First-principles data

r²SCAN run on amorphous indium-gallium oxide (1:1 In:Ga), Ga atom (bonded to 4 O; 3.98 Å from the defect) (the higher in shift of 2 such) at an O vacancy (charge 0; the missing O was bonded to 1 In and 2 Ga; nearest metals Ga at 1.5 Å, Ga at 1.7 Å, In at 2.3 Å, In at 3.5 Å and In at 3.6 Å) (remark: not checked against measurements; a learned potential made the glass; with the core hole its sign may differ) finished: Ga 1s binding energy shift in the initial-state approximation, relative to the Ga mean in the pristine film = 0.34 eV, initial-state Ga 1s core-level binding energy shift relative to the same atom in the defect-free structure = -0.02 eV